At the r2SCAN on HSE06 geometries level, the calcium–magnesium complex (Ca_Ga–Mg_Ga) in wurtzite gallium mononitride [P63mc] (charge 0, spin 1, about C1 symmetry, nucleus: Ga with 4 N at 1.92 to 1.96 Å, 4.02 Å from the atom with the most spin) shows a ⁶⁹Ga quadrupolar coupling constant C_Q of 15.8 MHz and a spin-up minus spin-down electron count in the atom's Voronoi cell of -0.007 electrons.